Task: estimate the r²SCAN+rVV10 result for the band of the C-H stretch of CH3 bonded to N (mixed with the symmetric C-H stretch of CH3 bonded to N; the lower in wavenumber of 2 such; one mode per cell) at the reacting site after the step Zr-O-H* + Hf(NMe2)4 → Zr-O-Hf(NMe2)3* + HNMe2 (earlier: ZrCl4 binds at O-H and loses Cl as HCl, then H2O replaces the grafted group's Cl with OH, releasing HCl (three times)) on α-cristobalite SiO2(101) surface with 4.9 single silanol groups per nm² (1.6 nm² per periodic cell) (remark: not checked against measurements; the product may have lower forms).
Answer: infrared intensity (per cell, field normal to the surface) 0.2 km/mol